Simulation summary

With GGA-PBE, we obtain for a two-dimensional crystal of CoNiSeTe a mean NN distance of 2.387 angstrom, a thickness excluding van der Waals radii of 3.111 angstrom, a cell length a of 3.730 angstrom, a unit-cell edge length b of 3.748 angstrom and a mean distance between the nickel site and the 8 closest atoms of 2.539 angstrom. With GGA-PBEsol, we obtain for HgBaBi intermetallic in P-6m2 a calculated density of 8.627 g cm⁻³, a mean NN distance of 3.206 angstrom, a cell length a of 5.070 angstrom, a c lattice constant of 4.729 angstrom and a mean distance between the mercury site and the 3 closest atoms of 2.927 angstrom.